Q: What does DFT-PBEsol give for a substrate-free layer, 1.13 nm thick, parallel to the (111) plane of cubic Pt (space group #225) (thickness: 5 atomic layers, adsorbate: O (ordered, top side only), coverage: 7.5 atoms/nm²)?
A: The O height above the topmost atom of the film is 1.12 Å and the shortest O–Pt adsorbate–substrate distance is 2.01 Å.